* CoPd3Ni4 (I4/mmm), (100) surface, 3.7 Å film: PBEsol+SOC work function 5.01 eV
* hexagonal CoPdNi2(11-20) surface (#187), 6.4 Å film: HSE06 (remark: doubtful: the run may have ended in a false, metastable or unconverged electronic or spin state) work function 4.31 eV
* cubic MgAgCuIn(110) surface (#216), 6.9 Å film: TM (remark: doubtful: the cells may differ in a second way, such as a distortion that only some of them made, so their differences needn't come from the stated change) work function 4.30 eV
* HfAgZn, (100)-cut slab, about 8 Å thick (on the ordered crystal's own axes), with Pd for the outermost Ag: vdW-DF work function 3.70 eV
* Ta3WRu2, (101) film, about 9 Å thick ({310} on the underlying cubic axes): N12 work function 3.96 eV
* trigonal Hf2TiSe6 (#162), atomically thin sheet, 2 layers: LDA work function 5.55 eV
* orthorhombic IrBiS(100) surface (#29), 9.2 Å film: rVV10 work function 4.74 eV
* tetragonal LaIrSbO(100) surface (#129), 8.4 Å film: TM work function 3.51 eV
* monoclinic Ba2CoN2(010) surface (#12), 8.4 Å film: r2SCAN (remark: doubtful: the cell isn't fully relaxed) work function 2.47 eV
* Sr3InAlSi2 (Imm2), (010) surface, 7.2 Å film: LDA work function 2.47 eV
* TiAg, (101)-cut slab, about 14 Å thick, with Au for the outermost Ag: BLYP work function 3.76 eV
* tetragonal Sc2As(001) surface (#129), 14.8 Å film: r2SCAN+D3(BJ)-ATM work function 2.49 eV
* monoclinic ScHf5C6(010) surface (#12), 4.9 Å film: HSE06 work function 3.92 eV
* tetragonal HfZrBi(100) surface (#107), 11.2 Å film: r2SCAN+SOC work function 3.70 eV
* YScIrZn, (110)-cut slab, about 10 Å thick, with Hf for the outermost Sc: r2SCAN work function 3.49 eV
* TiVC (I-42d), (110) surface, 9.7 Å film: r2SCAN (remark: doubtful: the cells may be in different spin or electronic states, so their differences needn't come from the stated change) work function 3.05 eV